First-principles data

We ran DFT (r2SCAN) on ScAgAs2 in P4/nmm and found that its Ag–Ag nearest-neighbor distance is 2.71 Å, its As–As nearest-neighbor distance is 2.71 Å, its shortest Ag–As distance is 2.78 Å and its shortest Sc–As distance is 2.84 Å.
We ran r²SCAN+rVV10 on Ba2AgTe4 in P-4m2, tetragonal and found that its Re ε_r at 633 nm wavelength is 0.69 and its absorptive part ε_2 of the complex permittivity for 633 nm light is 0.69.
When V2IrN in R3m, rhombohedral is calculated with DFT (r2SCAN), the interband contribution to ε_2 at 3 eV is 21 and the interband contribution to ε_2 at 5 eV is 9.0.
When Rb3UO4 in Cmmm is calculated with r²SCAN+U, the calculated energy band gap is 1.89 eV.
When Sr2MnAlS5 in P1 is calculated with DFT (r2SCAN), the linear pressure coefficient of E_g is -32.4 meV/GPa, the calculated slope of E_g versus the natural logarithm of volume is 1.56 eV, the calculated volume deformation potential of the minimum direct band gap is 0.98 eV, the logarithmic volume derivative of the magnetic moment is 0.20 and the incompressibility K is 48.1 GPa.
When Pd6Ge2Sb in P-62m, hexagonal is calculated with DFT (r2SCAN), the Re ε_r at 633 nm wavelength is -2.1 and the absorptive part ε_2 of the complex permittivity for 633 nm light is 23.
When YIr2Si4 in Pnma, orthorhombic is calculated with DFT (r2SCAN), the free-carrier plasma energy without interband screening is 3.30 eV, the lowest of the three principal unscreened plasma energies is 1.78 eV, the lowest plasmon excitation energy is 20.33 eV, the solar absorptivity of the opaque material is 53 %, the luminous transmittance of a 10 nm thick film is 30 % and the width of the photon-energy range with hyperbolic dispersion is 0.00 eV.
When Li4Cr3V3W2O16 in P1, triclinic is calculated with r²SCAN+U, the formation enthalpy is -2.36 eV/atom.